An iron–hydrogen defect pair (Feᵢ–Hᵢ) in Si (charge 0, spin 3/2, about Cs symmetry, nucleus: Si with 3 Si at 2.36 to 2.42 Å and 1 Fe at 2.44 Å, 2.44 Å from the atom with the most spin) was studied in HSE06 hybrid DFT, where its net spin within the atom's Voronoi cell equals 0.084 electrons, its integrated s spin density inside the atomic PAW sphere equals 0.006 electrons, its atomic p spin population ρp (PAW sphere) equals 0.031 electrons and its d-projected spin magnetization within the atom's PAW sphere equals -0.003 electrons.